First-principles data

[r2SCAN] In2GaAsP2 in Cc: crystallographic density Dx = 4.908 g cm⁻³, mean nearest-neighbour distance = 2.447 Å, a-axis length = 7.131 Å, unit-cell parameter b = 12.36 Å, lattice constant c = 7.093 Å, cell angle beta (conventional cell) = 109.2 deg